{"compound": "Hf1 O6 Th2", "space_group": "P2/c", "method": "r2SCAN", "energy of formation [eV/atom]": -4.04}